First-principles data

Q: What does DFT-r2SCAN give for rhombohedral MgGeN2 (space group #160)?
A: The volume per atom is 12 Å³/atom.